Computed values

1. Cs<sub>2</sub>NiO<sub>2</sub> (space group No. 139), -2.4% biaxial strain in the (001) plane, other dimensions held: DFT-PBEsol magnetic moment 0.40 μB/atom
2. V<sub>2</sub>CO (space group No. 123), on the lattice of V2CN: DFT-PBE magnetic moment 0.14 μB/atom
3. Sr5Ni2BiO10 (space group I4/mmm): PBE+U magnetic moment 0.07 μB/atom
4. PtNiAu<sub>2</sub> (space group No. 10), on the lattice of PtPdAu2: DFT-PBE magnetic moment 0.17 μB/atom
5. VAg3 (space group Pm-3m), +1% uniaxial strain along [111]: DFT-PBE magnetic moment 0.90 μB/atom
6. ZrVF<sub>6</sub> (space group No. 139): DFT-HSE06 magnetic moment 0.00 μB/atom
7. TiTaO4 (space group P-4m2), at 8 GPa: DFT-PBEsol magnetic moment 0.15 μB/atom
8. Cu2FeSiTe4 (space group Fmm2), -1.6% biaxial strain in the (001) plane: DFT-PBEsol magnetic moment 0.00 μB/atom
9. hematite (iron sesquioxide): DFT-PBE magnetic moment 0.00 μB/atom [lab value: saturation moment per atom = 0.002 μB (α (hematite), in a saturating field, along perpendicular to [111], weak ferromagnetic moment of canted antiferromagnet)]
10. NaNiSi<sub>3</sub>O<sub>8</sub> (space group No. 2): DFT-r2SCAN magnetic moment 0.00 μB/atom
11. VNbO<sub>4</sub> (space group No. 65), +1% biaxial strain in the (001) plane: DFT-PBEsol magnetic moment 0.30 μB/atom
12. Fe<sub>2</sub>CoPd (space group No. 123): DFT-PBEsol magnetic moment 1.91 μB/atom